- hausmannite (Mn3O4): r2SCAN+rVV10 cohesive energy 5.24 eV per atom; vs expt.: cohesive energy = 4.7774 eV per atom (enthalpy of atomisation at 298 K)
- wurtzite CdSe (space group P63mc), geometry from r2SCAN plus rVV10 nonlocal correlation: AFQMC cohesive energy 2.61 eV per atom; vs expt.: cohesive energy = 484 kJ/mol (heats of formation)
- zinc-blende GaAs (space group F-43m), r2SCAN-optimized structure: RPA cohesive energy 3.21 eV per atom; vs expt.: cohesive energy = 146 kcal/mol, or 3.17 eV per atom (ZnS type, atomization enthalpy at 298 K, thermochemical cycle)
- V5Ge3 (space group I4/mcm): DFT-r2SCAN cohesive energy 4.78 eV per atom
- chalcopyrite CuAlTe2: r2SCAN+rVV10 cohesive energy 3.62 eV per atom
- monoclinic LaNbO4: DFT-r2SCAN cohesive energy 7.05 eV per atom
- BaSnS2 (space group P21/c): r2SCAN+rVV10 cohesive energy 4.49 eV per atom
- A15 Nb3Ge (space group Pm-3n): DFT-r2SCAN cohesive energy 6.11 eV per atom
- A15 Nb3Ir: DFT-r2SCAN cohesive energy 7.07 eV per atom
- apatite Ca5(PO4)3F: DFT-r2SCAN cohesive energy 5.89 eV per atom
- spinel-type K2Hg(CN)4: r2SCAN+rVV10 cohesive energy 4.78 eV per atom
- Tl2CdSnSe4 (space group I-42m): r2SCAN+rVV10 cohesive energy 3.10 eV per atom
- H3PO4 (space group P21/c): r2SCAN+rVV10 cohesive energy 4.38 eV per atom; vs expt.: cohesive energy = 3243.3 kJ/mol (298 K)
- 1T-TiTe2: DFT-r2SCAN cohesive energy 3.90 eV per atom; vs expt.: cohesive energy = 3.84 eV per atom (heats of formation)
- AlB2-type YB2: DFT-r2SCAN cohesive energy 6.13 eV per atom
- D022 NbAl3: r2SCAN+rVV10 cohesive energy 4.98 eV per atom